First-principles data

Within PET-OMat-S (machine-learned potential), Ga₃PAsSb [No. 156] is found to have a lowest optical phonon at the zone centre (negative if imaginary) of 48.06 cm⁻¹. Within DFT (LDA), Cd2ZnS2Se [P3m1] is found to have a lowest optical phonon at the zone centre (negative if imaginary) of 31.95 cm⁻¹. Within DFT (LDA), NaHS [P21/m] is found to have a lowest optical phonon at the zone centre (negative if imaginary) of 80.21 cm⁻¹. dhcp Al was studied in DFT (LDA), where its lowest optical phonon at the zone centre (negative if imaginary) equals 84.62 cm⁻¹. Within PET-OMAD-S (machine-learned potential), Cs₂CuSbBr₆ [No. 123] is found to have a lowest optical phonon at the zone centre (negative if imaginary) of -60.36 cm⁻¹. Within PET-OMat-S+D3(BJ) (machine-learned potential), MgMnTe₂ [No. 156] (keeping the MgZnTe₂ lattice) is found to have a lowest optical phonon at the zone centre (negative if imaginary) of 22.24 cm⁻¹. Within DFT (LDA), PbTiO3 [P4mm] is found to have a lowest optical phonon at the zone centre (negative if imaginary) of 74.10 cm⁻¹, a mean electronic relative permittivity of 7.609 and a long-wavelength refractive index (mean over directions) of 2.758. Measurements on PbTiO3 (P4mm) find an electronic permittivity of 7 (300 K) and a refractive index of 2.75 (tetragonal, at 589 nm). Within DFT-PBEsol, LiAg₂ [No. 164] is found to have a lowest optical phonon at the zone centre (negative if imaginary) of 53.73 cm⁻¹. Within PET-OMat-S (machine-learned potential), Li₂H₂AsCl [No. 25] is found to have a lowest optical phonon at the zone centre (negative if imaginary) of -1789 cm⁻¹. YLiS2O8 [Amm2] was studied in MACE-MPA-0 (machine-learned potential), where its lowest optical phonon at the zone centre (negative if imaginary) equals -187.1 cm⁻¹. BaTe₂ [No. 140] was studied in DFT-PBE, where its lowest optical phonon at the zone centre (negative if imaginary) equals -26.01 cm⁻¹. SnGeO4 [I-4m2] (+2.4% uniaxial strain along [001]) was studied in PBE+D3(BJ), where its lowest optical phonon at the zone centre (negative if imaginary) equals 138.0 cm⁻¹. Within MACE-MPA-0 (machine-learned potential), IrAu₂CdZn₄ [No. 166] is found to have a lowest optical phonon at the zone centre (negative if imaginary) of 31.97 cm⁻¹. Within MACE-MPA-0 (machine-learned potential), wurtzite InSb [P63mc] (-0.5% biaxial strain in the (11-20) plane) is found to have a lowest optical phonon at the zone centre (negative if imaginary) of 34.72 cm⁻¹. BiSbTe₃ [No. 160] was studied in vdW-DF-C09, where its lowest optical phonon at the zone centre (negative if imaginary) equals 43.64 cm⁻¹. Within DFT-PBE, rhombohedral BaTiO₃ is found to have a lowest optical phonon at the zone centre (negative if imaginary) of 157.3 cm⁻¹, a mean electronic relative permittivity of 5.513, a long-wavelength refractive index (mean over directions) of 2.348 and a birefringence (extraordinary less ordinary index) of -0.146. As measured, BaTiO3 (P4mm) has an electronic permittivity of 5.8 (from n squared) and a size of the birefringence of 0.097 (single crystal, at 450 nm). As measured, BaTiO3 (cubic) has a refractive index of 2.42 (single crystal, above 130 C). Within PET-OMat-S (machine-learned potential), Zr₄Ir₇Co [No. 12] is found to have a lowest optical phonon at the zone centre (negative if imaginary) of -80.23 cm⁻¹. tetragonal TiH₂ ((110) biaxial strain, ε = +1%) was studied in DFT-PBEsol, where its lowest optical phonon at the zone centre (negative if imaginary) equals 1136 cm⁻¹. K₂ZrWO₆ [No. 123] was studied in PET-MAD-S 1.6 (machine-learned potential), where its lowest optical phonon at the zone centre (negative if imaginary) equals -247.2 cm⁻¹. SnBiSbTe4 [I-4m2] was studied in DFT (LDA), where its lowest optical phonon at the zone centre (negative if imaginary) equals -76.29 cm⁻¹. Within SevenNet-0 (machine-learned potential), CdZnIn₄O₈ [No. 216] is found to have a lowest optical phonon at the zone centre (negative if imaginary) of 69.46 cm⁻¹. Cd₃ZnSe₄ [No. 156] was studied in PET-OMat-S (machine-learned potential), where its lowest optical phonon at the zone centre (negative if imaginary) equals 30.65 cm⁻¹. Within DFT-PBE, β1-NiZn (under biaxial strain of +3% in the (001) plane, other dimensions fixed) is found to have a lowest optical phonon at the zone centre (negative if imaginary) of 187.5 cm⁻¹. Al₂AsSb [No. 156] was studied in DFT-PBE, where its lowest optical phonon at the zone centre (negative if imaginary) equals 58.09 cm⁻¹. Within PBE+D3(BJ), ZnSiSb₂ [No. 160] (remark: doubtful: differences from other cells or methods may come from unequal k-meshes, smearings or other settings) is found to have a lowest optical phonon at the zone centre (negative if imaginary) of 40.95 cm⁻¹. CaCuP [No. 194] (uniaxially strained by +1.5% along [0001]) was studied in PET-OMAD-S (machine-learned potential), where its lowest optical phonon at the zone centre (negative if imaginary) equals 97.14 cm⁻¹. Within MACE-MPA-0+D3(BJ) (machine-learned potential), SrAl2TiO6 [I-42m] is found to have a lowest optical phonon at the zone centre (negative if imaginary) of -305.9 cm⁻¹. ZrO₂ [No. 60] was studied in MACE-MPA-0 (machine-learned potential), where its lowest optical phonon at the zone centre (negative if imaginary) equals 118.0 cm⁻¹. Within MACE-MPA-0 (machine-learned potential), Ag₅InPO₆ [No. 149] is found to have a lowest optical phonon at the zone centre (negative if imaginary) of 40.61 cm⁻¹. Within DFT-PBEsol, YScN₂ [No. 123] (uniaxially strained by +2% along [110]) is found to have a lowest optical phonon at the zone centre (negative if imaginary) of -178.0 cm⁻¹. Within PET-MAD-S 1.6 (machine-learned potential), Sc₆InN₇ [No. 71] is found to have a lowest optical phonon at the zone centre (negative if imaginary) of 112.0 cm⁻¹. SnMoS₄ [No. 187] ((0001) biaxial strain, ε = -1%) was studied in DFT (LDA), where its lowest optical phonon at the zone centre (negative if imaginary) equals 38.80 cm⁻¹.